First-principles data

SrLa2O4 (P3m1) by r²SCAN+rVV10 => net magnetization 0.00 μ_B/atom
Li$_2$LuYO$_4$ (I-4m2, No. 119) by PBE0 => net magnetization 0.00 μ_B/atom
Y$_3$Ge$_8$ (Immm, No. 71) by r2SCAN meta-GGA => net magnetization 0.00 μ_B/atom
CsPt3In2Ga2 (P4mm) by r²SCAN+rVV10 => net magnetization 0.00 μ_B/atom
NbNiP (Pnma) by r2SCAN meta-GGA => net magnetization 0.00 μ_B/atom
CaLuScO4 (Pnma) by PBE0 => net magnetization 0.00 μ_B/atom
Ti$_2$WO$_7$ (P2$_1$/m, No. 11) by r²SCAN+rVV10 => net magnetization 0.00 μ_B/atom
Mg$_{30}$HgZnSe$_{31}$ (Cm, No. 8) by r²SCAN+rVV10 => net magnetization 0.00 μ_B/atom
InAsSe$_3$ (Cmc2$_1$, No. 36) by r²SCAN+rVV10 => net magnetization 0.00 μ_B/atom
BaMg$_2$Bi$_2$ (I4/mmm, No. 139) by r²SCAN+rVV10 => net magnetization 0.00 μ_B/atom
LaInN$_2$ (Pnma, No. 62) by r2SCAN meta-GGA => net magnetization 0.00 μ_B/atom
La$_{23}$RuO$_{24}$(O$_2$)$_{12}$ (Pm, No. 6) by r2SCAN meta-GGA (remark: the magnetic order is undecided) => net magnetization 0.07 μ_B/atom
GdCuHg$_7$Zn$_7$Se$_8$S$_8$ (Cm, No. 8) by r²SCANh => net magnetization 0.22 μ_B/atom
Ag$_3$GeTe$_4$ (I-42m, No. 121) by r²SCAN+rVV10 => net magnetization 0.00 μ_B/atom
Rh$_3$In$_5$GaTe (Fmm2, No. 42) by r2SCAN meta-GGA => net magnetization 0.00 μ_B/atom
LiCu$_3$SiTe$_2$Se$_2$ (Pnma, No. 62) by r2SCAN meta-GGA => net magnetization 0.00 μ_B/atom